compound  space group  functional  real part ε_1 of the complex permittivity for 633 nm light  imaginary dielectric function ε_2(633 nm)
AuHf4N2S  P-6m2  r2SCAN  -6.6  20
Y4AuTe2S  P2/m  r²SCAN+rVV10  2.0  6.8
Ti2Mn3Ge  P63/mmc  r2SCAN  -0.16  24
Y3Mg3CuAuAl  P-6  r2SCAN  -9.3  19